Formula, Symmetry, Case, Method, Theoretical direct band gap [eV], experiment
PbS, P21/m, at 1.5 GPa, DFT-r2SCAN, 1.032, "PbS (rocksalt, Fm-3m) at ambient pressure: smallest direct gap = 0.41 eV (300 K)"
silver thallium gallium fluoride AgTl2GaF6, P-3m1, -, DFT-HSE06, 5.093, -